{"compound": "InSn2", "space_group": "I4/mmm", "method": "r2SCAN", "width of the photon-energy range with hyperbolic dispersion [eV]": 0.00, "average interband ε₂ between 800 and 2500 nm": 61}
{"compound": "V8Al4CN3", "space_group": "P-3m1", "method": "r2SCAN", "V–C nearest-neighbor distance [angstrom]": 2.00, "V–N nearest-neighbor distance [angstrom]": 2.00, "V–Al nearest-neighbor distance [angstrom]": 2.71}
{"compound": "orthorhombic RhAuGa4", "space_group": "Imma", "method": "r2SCAN", "maximum ρλ over the transport axes [×10⁻¹⁶ Ω m²]": 13.4}
{"compound": "La3UO7", "space_group": "Cmcm", "method": "r2SCAN+U shifted to the HSE06 gap", "energy at which direct absorption first reaches 1 per micrometre [eV]": 4.42, "theoretical absorption onset relative to the band gap [eV]": 0.75, "energy at which direct absorption first reaches 10 per micrometre [eV]": 5.63, "589 nm absorption coefficient due to k-conserving transitions [per μm]": 0.00, "limiting efficiency of a 0.5-micrometre-thick solar cell based on the direct absorption spectrum [%]": 0.2}
{"compound": "trigonal Zr6CN2", "space_group": "P-31m", "method": "r2SCAN", "site-projected magnetic moment of Zr [μB]": 0.10, "site-projected magnetic moment of C [μB]": 0.03}
{"compound": "rhombohedral Mg2RhIrO6", "space_group": "R3", "method": "r2SCAN", "heat of formation [eV atom⁻¹]": -1.69}
{"compound": "hexagonal BaAlSi", "space_group": "P-6m2", "method": "r2SCAN", "Drude plasma frequency [eV]": 3.38, "√⟨v_F²⟩ [×10⁵ m/s]": 5.16, "bulk resistivity × electron mean free path [×10⁻¹⁶ Ω m²]": 22.6, "lowest Drude plasma frequency [eV]": 2.28, "maximum plasma frequency [eV]": 3.81, "ρλ product along the best axis [×10⁻¹⁶ Ω m²]": 18.0}
{"compound": "Hf4AlC2", "space_group": "Cmcm", "method": "r2SCAN", "mean Hf Bader volume [Å³]": 14.7, "mean Al Bader volume [Å³]": 23.4, "mean C Bader volume [Å³]": 14.7}
{"compound": "tetragonal ScNiRh4Ga2", "space_group": "P4/mmm", "method": "r2SCAN", "mean Sc Bader volume [Å³]": 9.1, "mean Ni Bader volume [Å³]": 10.6, "mean Rh Bader volume [Å³]": 16.9, "mean Ga Bader volume [Å³]": 11.8}
{"compound": "La4Ag2InGa", "space_group": "R-3m", "method": "r2SCAN", "heat of formation [eV atom⁻¹]": -0.46}
{"compound": "orthorhombic BaMgIn", "space_group": "Imm2", "method": "r2SCAN", "Ba 5p orbital occupancy per atom": 6.0, "EF-referenced center of mass of the occupied Ba 5p partial DOS [eV]": -14.01, "In 5s orbital occupancy per atom": 1.6, "EF-referenced center of mass of the occupied In 5s partial DOS [eV]": -5.18, "In 5p orbital occupancy per atom": 3.3, "EF-referenced center of mass of the occupied In 5p partial DOS [eV]": -1.29}
{"compound": "ferroelectric LiNbO3", "space_group": "R3c", "method": "r2SCAN", "in-plane (ab) electron effective mass [mₑ]": 1.9, "electron effective mass along the c axis [mₑ]": 1.2}
{"compound": "orthorhombic YCo3Ga2", "space_group": "Cmmm", "method": "r2SCAN", "Ga 4p orbital occupancy per atom": 2.5, "EF-referenced center of mass of the occupied Ga 4p partial DOS [eV]": -3.29}
{"compound": "rhombohedral KLi6RhO6", "space_group": "R-3m", "method": "r2SCAN", "K 3p orbital occupancy per atom": 5.9, "EF-referenced center of mass of the occupied K 3p partial DOS [eV]": -13.62, "Rh 4d orbital occupancy per atom": 6.7, "EF-referenced center of mass of the occupied Rh 4d partial DOS [eV]": -4.28, "O 2p orbital occupancy per atom": 5.2, "EF-referenced center of mass of the occupied O 2p partial DOS [eV]": -2.72}
{"compound": "orthorhombic SrMgAl2", "space_group": "Cmcm", "method": "r2SCAN", "magnitude of e²qQ/h at the Mg site [MHz]": 0.276, "frequency of the uppermost Mg NQR line [MHz]": 0.076, "electric field gradient Vzz at Al [×10²¹ V/m²]": -1.14, "Al quadrupolar asymmetry parameter ηQ": 0.31, "magnitude of e²qQ/h at the Al site [MHz]": 4.06, "frequency of the uppermost Al NQR line [MHz]": 1.20}
{"compound": "monoclinic Na4Y3VO8", "space_group": "C2/m", "method": "r2SCAN+U shifted to the HSE06 gap", "refractive index in the long-wavelength limit": 1.82, "electronic contribution to the dielectric constant": 3.29, "refractive index n (λ = 589 nm)": 1.84, "static electronic birefringence": 0.112, "Δn at 589 nm": 0.122, "constringence": 40}